Compound; Symmetry; Theory; N(E) within ~0.4 eV of EF [states/eV per atom]
hexagonal TiNb2AlC2; P6_3/mmc; r2SCAN; 0.290